Computed values

trigonal Fe$_8$PtNi$_3$ (space group P$\bar{3}$m1) (-1.5% axial strain in the [0001] direction) was studied in EAM (force field), where its E$_{strain}$ equals 1.955 meV/atom and its uniaxial stress (tension positive) equals -3.611 GPa.
BaSrTi2O6 (space group P4/mmm) (+3% uniaxial strain along [001], other dimensions held) was studied in GGA-PBEsol, where its E$_{strain}$ equals 9.719 meV/atom and its uniaxial stress (tension positive) equals 8.416 GPa.
An isolated sheet of ordered Hf$_{0.5}$Zr$_{0.5}$Se$_3$ (under an in-plane biaxial strain of +2%) was studied in PET-OMAD-S (machine-learned potential), where its E$_{strain}$ equals 5.900 meV/atom and its average in-plane stress σ$_{2D}$ (+ tensile, − compressive) equals 1.849 N/m.
monoclinic ordered Sc$_{0.25}$In$_{0.25}$Al$_{0.5}$N (space group Pm) (uniaxial ε_[010] = +3.6%, ε$_⊥$ = 0) was studied in PET-OMat-S (machine-learned potential), where its E$_{strain}$ equals 13.02 meV/atom and its uniaxial stress (tension positive) equals 8.772 GPa.
CoPtPdNi (space group Cmmm) (+1.5% uniaxial strain along [001], other dimensions held) was studied in SevenNet-l3i5 (machine-learned potential), where its E$_{strain}$ equals 2.861 meV/atom and its uniaxial stress (tension positive) equals 4.400 GPa.
W3GeSi5 (space group Cm) (+4.5% shear strain between [001] and [010]) was studied in GGA-PBE, where its E$_{strain}$ equals 17.39 meV/atom and its shear stress τ equals 8.784 GPa.
Within PET-MAD-S 1.6 (machine-learned potential), monoclinic GeSi$_2$O$_6$ (space group C2) (under +3% shear between [100] and [010]) is found to have an E$_{strain}$ of 1.117 meV/atom and a shear stress τ of 0.886 GPa.
orthorhombic YReRu$_2$Si$_2$ (space group Cmmm) (-1% axial strain in the [100] direction) was studied in SevenNet-0 (machine-learned potential), where its E$_{strain}$ equals 0.663 meV/atom and its uniaxial stress (tension positive) equals -1.299 GPa.